* tetragonal Ag4O5Te(001) slab in I4/m, 3.9 Å thin film: HISS calculated lowest direct bandgap 2.375 eV